Simulation summary

CaTiO₃ (001) on a LaTaO₄ (100) substrate was studied in r2SCAN+rVV10, where its work of interfacial separation equals 1.32 J m-2, its shortest interatomic distance across the interface equals 2.27 Å and its dipole-induced potential shift at the interface equals -0.0266 eV.

Within r2SCAN+rVV10 with HSE06 band edges, monolayer WSe₂ in contact with Ti (11-20) (remark: the sheet didn't stay whole; this method failed a lab check: a barrier's change between two contacts, against spectra) is found to have a Schottky barrier to the conduction band of 0.669 eV and a Schottky barrier to the valence band of 1.08 eV.

Cmcm YGe(001) on Fm-3m MgO(100) was studied in r2SCAN+rVV10, where its shortest interatomic distance across the interface equals 2.40 Å and its dipole-induced potential shift at the interface equals 1.12 eV.

Within r2SCAN+rVV10 with HSE06 band edges, CeO₂ (111) on a Li₂S (111) substrate is found to have a valence band discontinuity ΔEv (positive if higher in the film) of -0.874 eV and a conduction band discontinuity ΔEc (positive if higher in the film) of -1.72 eV.

Within r2SCAN+rVV10, SnF₄ (001) on an InGaO₃ (11-20) substrate is found to have a work of interfacial separation of 0.368 J m-2, a shortest interatomic distance across the interface of 2.25 Å and a dipole-induced potential shift at the interface of 0.860 eV.

Y3Si5 on InP(110) was studied in r2SCAN meta-GGA, where its interface energy equals -0.0790 J m-2.

Ta₃B₂ (110) on a Si₂N₂O (010) substrate was studied in r2SCAN+rVV10, where its shortest interatomic distance across the interface equals 2.01 Å and its dipole-induced potential shift at the interface equals 0.250 eV.

trirutile-type Al₂TeO₆ was studied in G0W0@r2SCAN, before the exciton, where its calculated fundamental gap from G0W0 without electron–hole interaction equals 5.29 eV.